When Fe5Ir4Ni (P4/mmm) is calculated with DFT-r2SCAN, the largest spin moment within a sphere is 3.29 μB.
We ran r²SCAN+U on Cr2Mn3NbO24P6 (P1) and found that its largest spin moment within a sphere is 4.13 μB.
We ran DFT-r2SCAN on Li3USn2Se6 (C2/m) and found that its largest spin moment within a sphere is 1.41 μB.
We ran DFT-r2SCAN on Ba2Li2S5U (C2/m) and found that its largest spin moment within a sphere is 1.91 μB.
We ran r²SCAN+U on RbFeBP2O8(OH) (P21/c) and found that its largest spin moment within a sphere is 4.04 μB, its mean spin splitting in the top 1 eV of filled states is 0.013 eV, its mean spin splitting in the bottom 1 eV of empty states is 0.001 eV and its best other order less best altermagnet is 0.2 meV per magnetic atom.
We ran DFT-r2SCAN on C15Fe5La12 (P-62m) and found that its largest spin moment within a sphere is 1.46 μB.
We ran DFT-r2SCAN on Ba4O6Rh (R-3c) and found that its largest spin moment within a sphere is 0.51 μB and its best other order less best altermagnet is -2.6 meV per magnetic atom.
We ran DFT-r2SCAN on Mo2Ni5Pt5 (C2/m) and found that its largest spin moment within a sphere is 0.32 μB.
When FeRh6Pt5 (Immm) is calculated with DFT-r2SCAN, the largest spin moment within a sphere is 3.44 μB.
We ran r²SCAN+U on Sr5FeMo4O15 (P1) and found that its largest spin moment within a sphere is 3.92 μB.
When AuK2Se6U2 (C2/m) is calculated with r²SCAN+rVV10, the largest spin moment within a sphere is 1.71 μB.
We ran r²SCAN+U on NiB2O4 (nickel metaborate) (C2/c) and found that its largest spin moment within a sphere is 1.71 μB.
We ran r²SCAN+U on alpha-O4Sr2V (I4/mmm) and found that its largest spin moment within a sphere is 0.77 μB.
When CrO5P (Pnma) is calculated with r²SCAN+U, the largest spin moment within a sphere is 0.83 μB and the best other order less best altermagnet is -7.4 meV per magnetic atom.
In experiments on CsCrCl3 (phase not stated), the ordered moment is 3.2 μB (for Cr, neutron diffraction). We ran r²SCAN+U+rVV10 on CsCrCl3 (cesium chromium trichloride) (C2/c) and found that its largest spin moment within a sphere is 3.42 μB, its mean spin splitting in the top 1 eV of filled states is 0.042 eV, its mean spin splitting in the bottom 1 eV of empty states is 0.078 eV and its best other order less best altermagnet is -0.2 meV per magnetic atom.
When Cr2MgO6 (C2/m) is calculated with r²SCAN+U, the largest spin moment within a sphere is 0.82 μB.